{"compound": "adsorbate-free W(110)", "system": "surface W atom (bonded to 10 W, and to 3 C of the adsorbate; level with the adsorbate-free surface's top heavy atom) beside reacted thiophene (split into C4H4 (on W) and S (on W)), coverage 0.88 per nm²", "method": "r2SCAN ΔSCF on r2SCAN+rVV10 geometries", "remark": "its lab check passed, but had no case like this; other products may be lower", "tungsten 4f7/2 electron binding energy below the Fermi level after calibration against a single experimental peak [eV]": 31.19, "W 4f7/2 relative binding energy (substrate line set to zero) [eV]": -0.20, "W 4f7/2 CLS in the initial-state approximation, relative to the substrate peak [eV]": -0.12, "final-state (screening) contribution to the W 4f7/2 binding energy shift from the substrate line [eV]": -0.08}